formula  case  theory  remark  result
Hf(OEt)4 adsorbed on amorphous SiO2 with 4.1 F per nm²  coverage 0.69 per nm², intact  r2SCAN+rVV10  one small patch, and a learned potential made the glass; the surface is metastable, as it has a lower form  shortest interfacial Hf-O bond, adsorbate Hf to substrate O 2.29 Å; shortest interfacial O-Si bond, adsorbate O to substrate Si 1.77 Å; largest change in hafnium-oxygen bond length on adsorption 0.238 Å; largest change in carbon-oxygen bond length on adsorption 0.060 Å; largest C-C bond length change upon adsorption -0.014 Å
Hf(NMe2)4 adsorbed on Ru(0001), with a quarter layer of O in hcp hollows (2×2)  coverage 0.99 per nm², intact  rev-vdW-DF2  -  shortest interfacial Hf-O bond, adsorbate Hf to substrate O 2.20 Å
HfCp2Cl2 adsorbed on Mo(110), with half a layer of O in threefold hollows (2×1)  coverage 0.89 per nm², intact  vdW-DF2  -  shortest interfacial Hf-O bond, adsorbate Hf to substrate O 2.21 Å